Simulation summary

crystal	symmetry	system	theory	workfunction [eV]
Pd₅Au₂Sb	I4/mmm	(101) surface plane	r2SCAN meta-GGA	4.8
BaCu₄As₂	R3̄m	(101̄4) surface plane	r2SCAN meta-GGA	3.5